{"formula": "Sn₂Ge₂S₇Se", "sg": "#156", "xc": "PBE+D3(BJ)", "E_mix (ref. Sn₄S₇Se and Ge₄S₇Se, both P3m1) [meV per atom]": 32.99}